DFT results

HSE06 hybrid DFT run on LaYV2O8 [I-4m2] finished: calculated smallest valence-to-conduction band gap at the same k-point = 4.639 eV
DD-PBE0 run on SO2 [#40] finished: calculated smallest valence-to-conduction band gap at the same k-point = 8.084 eV
B3PW91 run on SnSi5 [Imm2], -3% uniaxial strain along [001] finished: calculated smallest valence-to-conduction band gap at the same k-point = 1.562 eV
DD-RSH-CAM run on SrCoO6Br [#149] finished: calculated smallest valence-to-conduction band gap at the same k-point = 4.930 eV
SCAN+rVV10 run on ScGaN2 [#166], [11-20] axis strained by +2.4%, remaining dimensions unchanged finished: calculated smallest valence-to-conduction band gap at the same k-point = 3.092 eV
HSE06 hybrid DFT run on GaAlSb2 [#25] finished: calculated smallest valence-to-conduction band gap at the same k-point = 1.361 eV
SCAN0 run on LiCdSeI [#160] finished: calculated smallest valence-to-conduction band gap at the same k-point = 3.266 eV
mBJ run on InAsO4 [#65] finished: calculated smallest valence-to-conduction band gap at the same k-point = 2.068 eV
DFT (PBEsol) run on Rb2ZnH4 [I4/mmm] finished: calculated smallest valence-to-conduction band gap at the same k-point = 2.082 eV
rVV10 run on Na2TiTeO6 [#146], -2.4% equibiaxial strain in (0001) finished: calculated smallest valence-to-conduction band gap at the same k-point = 3.000 eV
DFT (PBEsol) run on MgCu2SiSeTe3 [#8], +0.75% equibiaxial strain in (001) finished: calculated smallest valence-to-conduction band gap at the same k-point = 0.642 eV
DFT (PBEsol) run on Cd4O3S [#121], at a pressure of 12 GPa (remark: doubtful: the gap is so narrow that the bands may be crossed or inverted) finished: calculated smallest valence-to-conduction band gap at the same k-point = 0.091 eV